First-principles data

formula & system & theory & remark & result \\
\hline
gaseous AlMe(NiPr2) & name: (diisopropylamido)(methyl)aluminium & CCSD(T)//ωB97X-D3(BJ) & not checked against measurements & vertical ionization energy 6.83 eV; adiabatic ionization energy 5.56 eV; vertical electron affinity 0.69 eV; adiabatic electron affinity 1.06 eV; anion vertical detachment energy 1.33 eV \\
gaseous Y(iPr-fmd)3 & name: tris(N,N'-diisopropylformamidinato)yttrium & PBE0-D3(BJ)//ωB97X-D3(BJ) & not checked against measurements & vertical ionization energy 6.84 eV; adiabatic ionization energy 6.66 eV \\
gaseous TiCl3(hfac) & name: trichloro(hexafluoroacetylacetonato)titanium & r2SCAN-D4//ωB97X-D3(BJ) & not checked against measurements & vertical ionization energy 10.07 eV; adiabatic ionization energy 9.79 eV; vertical electron affinity 2.59 eV; adiabatic electron affinity 2.61 eV; anion vertical detachment energy 3.05 eV \\
gaseous BMe3(PMe3) & name: trimethyl(trimethylphosphine)boron & B2GP-PLYP-D3(BJ)//ωB97X-D3(BJ) & not checked against measurements & vertical ionization energy 8.97 eV; adiabatic ionization energy 8.06 eV \\
gaseous Fe(cod) & name: (1,5-cyclooctadiene)iron & ωB97M-V//ωB97X-D3(BJ) & not checked against measurements; spin-contaminated & vertical ionization energy 5.47 eV; adiabatic ionization energy 5.12 eV \\
gaseous Zr(OMe)4(SMe2) & name: (dimethyl sulfide)tetramethoxozirconium & r2SCAN-D4//ωB97X-D3(BJ) & not checked against measurements & vertical ionization energy 7.92 eV; adiabatic ionization energy 7.56 eV \\
gaseous YCl2(OtBu) & name: (tert-butoxo)dichloroyttrium & ωB97M-V//ωB97X-D3(BJ) & not checked against measurements & vertical ionization energy 10.13 eV; adiabatic ionization energy 9.30 eV; vertical electron affinity 0.84 eV; adiabatic electron affinity 1.00 eV; anion vertical detachment energy 1.21 eV \\
gaseous MoCl5(NiPr2) & name: pentachloro(diisopropylamido)molybdenum & ωB97M-V//ωB97X-D3(BJ) & not checked against measurements; far from the other functionals; spin-contaminated & vertical ionization energy 8.91 eV \\
gaseous Cr(CO)4(OH2) & name: aquatetracarbonylchromium & ωB97M-V//ωB97X-D3(BJ) & not checked against measurements; the double hybrid and the other functionals disagree & vertical ionization energy 7.23 eV; vertical electron affinity 0.56 eV \\
gaseous MgCp(CF3) & name: (cyclopentadienyl)(trifluoromethyl)magnesium & B2GP-PLYP-D3(BJ)//ωB97X-D3(BJ) & not checked against measurements & vertical ionization energy 9.44 eV; adiabatic ionization energy 8.96 eV; adiabatic electron affinity 0.43 eV; anion vertical detachment energy 1.21 eV \\
gaseous RhI3 & name: rhodium triiodide & r2SCAN-D4//ωB97X-D3(BJ) & not checked against measurements; a ground state's spin is unsure; this method's vertical and adiabatic electronic energies are in an impossible order, so at least one is poor & vertical ionization energy 8.29 eV; adiabatic ionization energy (the cation is rearranged) 8.85 eV \\
gaseous ZrCl2(OiPr) & name: dichloro(isopropoxo)zirconium & CCSD(T)//ωB97X-D3(BJ) & not checked against measurements & vertical ionization energy 7.25 eV; adiabatic ionization energy 7.01 eV; vertical electron affinity 0.94 eV; adiabatic electron affinity 1.02 eV; anion vertical detachment energy 1.08 eV \\